Calculated properties

With HSE03, we obtain for BaPt$_{2}$Cu$_{4}$ (space group I4/mmm, no. 139) a density of states N(E) averaged over approximately E$_{F}$ ± 0.2 eV of 0.319 states/eV per atom.